Calculated properties

r²SCAN gives the (31$\bar{2}$) surface of monoclinic CoGe (Ge-terminated, with CoGe beneath) a tensile surface stress averaged over directions of 2.3 N/m.
HSE predicts that C on Ga's site next to C on Ga's site in wurtzite GaN (P63mc) has a net spin moment (charge +3) of 1 μB, a net spin moment (charge +2) of 0 μB, a net spin moment (charge +1) of 1 μB, a net spin moment (charge 0) of 0 μB, a net spin moment (charge -1) of 1 μB and a net spin moment (charge -2) of 0 μB.